{"formula": "Pd₃Ni₁₃", "sg": "P6̄m2, hexagonal", "case": "external pressure of 5 GPa", "xc": "SOGGA", "magnetization M [μB per atom]": 0.56}
{"formula": "Bi₅As₄Se", "sg": "Immm, orthorhombic", "xc": "DFT (PBEsol)", "DOS near EF (about ±0.2 eV) [states/eV per atom]": 0.379}
{"formula": "C₆H₅BrN₂", "sg": "P1̄, triclinic", "xc": "rVV10", "Voigt–Reuss–Hill shear modulus [GPa]": 3.07, "E_VRH [GPa]": 8.54, "VRH Poisson's ratio": 0.390}
{"formula": "Ir₃Al₃Si", "sg": "R3̄m, rhombohedral", "xc": "PBEsol+SOC", "calculated band gap Eg [eV]": 0.00}